| Crystal | Case | Functional | Result |
|---|---|---|---|
| the gas-phase abstraction In(CH3)3 + Br → In(CH2)(CH3)2 + HBr | - | ωB97X-D3(BJ) | length of the reacting C–H bond in the first reactant 1.10 Å; Mayer bond order of the reacting C-H bond in the first reactant 0.95; Hirshfeld charge of In in the first reactant 0.60 e; partial charge on the reacting carbon atom of the first reactant (Hirshfeld) -0.31 e |
| reactant complex of the gas-phase abstraction Cu(P(CH3)3)(acac) + O → Cu(P(CH2)(CH3)2)(acac) + OH | triplet; acac: acetylacetonate | ωB97X-D3(BJ) | distance between the C and H atoms whose bond is broken in the reaction 1.10 Å; C–H Mayer BO (bond cleaved in the reaction) 0.93; O–H distance (bond formed in the reaction) 2.62 Å; O-H Mayer bond order (bond formed by the reaction) 0.00 |
| reactant complex of the gas-phase abstraction Ni(dmap)2 + OH → Ni(CH3N(CH2)CH2CH(CH3)O)(dmap) + H2O | doublet; dmap: 1-dimethylamino-2-propoxide | ωB97X-D3(BJ) | distance between the C and H atoms whose bond is broken in the reaction 1.10 Å; C–H Mayer BO (bond cleaved in the reaction) 0.94; O–H distance (bond formed in the reaction) 2.36 Å; O-H Mayer bond order (bond formed by the reaction) 0.02 |
| oxidative addition reaction MoBr4 + CH4 → MoH(CH3)Br4 in the gas phase | - | ωB97X-D3(BJ) | C–H distance in the product (broken bond) 1.99 Å; Mayer bond order of the broken C-H bond in the product 0.03; r(Mo–C) for the bond formed in the product 2.16 Å; Mo-C Mayer BO (bond formed, product) 1.04; r(Mo–H) for the bond formed in the product 1.61 Å; Mo-H Mayer BO (bond formed, product) 0.83 |
| entrance complex for the Al(C2H4)(C2H5)2 + OH abstraction channel of the gas-phase O + Al(C2H5)3 reaction | triplet | ωB97X-D3(BJ) | distance between the C and H atoms whose bond is broken in the reaction 1.10 Å; C–H Mayer BO (bond cleaved in the reaction) 0.96; O–H distance (bond formed in the reaction) 2.93 Å; O-H Mayer bond order (bond formed by the reaction) 0.00 |
| reactant complex of the gas-phase abstraction Pt(acac)2 + NH2 → Pt(CH3C(O)CHC(CH2)O)(acac) + NH3 | doublet; acac: acetylacetonate | ωB97X-D3(BJ) | distance between the C and H atoms whose bond is broken in the reaction 1.10 Å; C–H Mayer BO (bond cleaved in the reaction) 0.95; N–H distance (bond formed in the reaction) 2.94 Å; N-H Mayer bond order (bond formed by the reaction) 0.00 |
| product complex of the gas-phase abstraction Pt(MeCp)(CH3)3 + F → Pt(MeCp)(CH2)(CH3)2 + HF | doublet | ωB97X-D3(BJ) | distance between the C and H atoms whose bond is broken in the reaction 1.89 Å; C–H Mayer BO (bond cleaved in the reaction) 0.19; F–H distance (bond formed in the reaction) 0.96 Å; F-H Mayer bond order (bond formed by the reaction) 0.86 |
| entrance complex for the Ga(CH2)(CH3)2 + HBr abstraction channel of the gas-phase Br + Ga(CH3)3 reaction | doublet | ωB97X-D3(BJ) | distance between the C and H atoms whose bond is broken in the reaction 1.09 Å; C–H Mayer BO (bond cleaved in the reaction) 0.96; Br–H distance (bond formed in the reaction) 3.45 Å; Br-H Mayer bond order (bond formed by the reaction) 0.00 |